formula & method & result \\
\hline
Fm$\bar{3}$m CaSe(100) covered by Fm$\bar{3}$m Xe(110), fit 2 & r²SCAN+rVV10 with HSE06 band edges & valence band lineup (Xe measured from CaSe) -3.17 eV; conduction band lineup (Xe measured from CaSe) 0.956 eV \\
R$\bar{3}$c Al$_{2}$O$_{3}$(01$\bar{1}$2) covered by I$\bar{4}$2m Cu$_{2}$ZnGeSe$_{4}$(101) & r²SCAN+rVV10 with HSE06 band edges & valence band lineup (Cu$_{2}$ZnGeSe$_{4}$ measured from Al$_{2}$O$_{3}$) 3.45 eV; conduction band lineup (Cu$_{2}$ZnGeSe$_{4}$ measured from Al$_{2}$O$_{3}$) -3.95 eV \\